tetragonal O6RuSr2Zr (No. 127), [110] axis strained uniaxially by +2% by DFT (LDA) -> V/N 12 A^3/atom